First-principles data

Task: estimate the DFT-r2SCAN result for Y3MgRu2 (#123).
Answer: states at the Fermi level per eV per atom of its element (Y 4d) 0.55 and states at the Fermi level per eV per atom of its element (Ru 4d) 0.38

Q: What does DFT-r2SCAN give for MgNi8 (#139)?
A: The states at the Fermi level per eV per atom of its element (Ni 3d) is 1.04.

Q: What does DFT-r2SCAN give for CoPt2 (#71)?
A: The states at the Fermi level per eV per atom of its element (Co 3d) is 0.80 and the states at the Fermi level per eV per atom of its element (Pt 5d) is 0.49.

Q: What does DFT-r2SCAN give for Ba3RhPt6B2 (#166)?
A: The states at the Fermi level per eV per atom of its element (Ba 5d) is 0.23, the states at the Fermi level per eV per atom of its element (Rh 4d) is 0.75, the states at the Fermi level per eV per atom of its element (Pt 5d) is 0.23 and the states at the Fermi level per eV per atom of its element (B 2p) is 0.28.